DFT results

Crystal; Symmetry; System; Method; Remark; Result
monoclinic InSe; -; freestanding sheet, 4-layer; HSE06@PBE; -; valence band maximum below the vacuum level 5.78 eV
ordered In0.75Ga0.25Se; Cm; freestanding sheet, thickness 1 layer; r2SCAN+D3(BJ); doubtful; EA 4.17 eV